Formula  Symmetry  Case  Theory  Remark  Result  lab value
NbSe2  Pa-3  -  r²SCAN+D3(BJ)  -  crystallographic density D_x 6.481 g/cm^3; mean distance to the closest neighbouring atom 2.609 Å; a-axis lattice constant 6.359 Å; shortest Nb nearest-neighbor distance 2.609 Å  NbSe2 (hexagonal, P63/mmc): density 6.3 g/cm³ (298 K)
AuBiPb  P3m1  (0001) biaxial strain, ε = +2%  r2SCAN  doubtful  elastic strain energy 2.116 meV atom⁻¹  -
Al4Co2Ir3  Pmmm  -  r2SCAN  -  magnetic moment per atom 0.51 μ_B/atom  -
In2Pu  Fd-3m  -  LDA  -  maximum site-projected spin moment 5.337 μB; Poisson's ratio (Hill) 0.335; longitudinal acoustic velocity (polycrystalline average) 3.109 km s⁻¹; polycrystalline transverse sound velocity 1.548 km s⁻¹; Θ_D (elastic) 180.4 K  -
Y2ScInN4  Cmmm  -  PBEsol  -  formation energy from the elements -1.37 eV/atom  -
AuMgZr  P-62m  -  HSE06  -  electronic density of states near the Fermi level (within about 0.2 eV) 0.496 states/eV per atom; elastic stiffness c11 155.4 GPa; elastic stiffness c12 65.98 GPa; elastic stiffness c13 111.2 GPa; elastic stiffness c33 102.9 GPa; elastic stiffness c44 74.79 GPa  -
BaNbO6PbTi  I4/mmm  -  PBEsol+DMFT  -  largest paramagnetic-state d-shell local moment at long times 0.164 μB; max. instantaneous d moment 1.454 μB; ratio of the quasiparticle effective mass to the band mass 1.231  -
Ga6NP4As  P3m1  at 7.5 GPa  GFN1-xTB (tight binding)  -  mean atomic volume 19.4 Å^3/atom  -